At the DFT (PBEsol) level, Bi incorporated on the Ge sublattice in ordered Si₀.₅Ge₀.₅ (space group R3̄m) (substituted fraction x = 1/14) shows an a-axis lattice constant of 3.943 angstrom, a lattice parameter c of 19.40 angstrom, a mean dopant–neighbour distance over the 4 closest atoms of 2.674 angstrom and a relative variation of the volume per atom of 2.268 %. At the DFT (PBE) level, N substituting for O (site 4 of 5) in AlPb2NbO6 (space group Pmm2) (8.33% N) shows an a-axis lattice constant of 3.983 angstrom, a b-axis lattice constant of 7.856 angstrom, a lattice parameter c of 4.061 angstrom, a mean dopant–neighbour distance over the 2 closest atoms of 2.013 angstrom and a relative variation of the volume per atom of 0.575 %.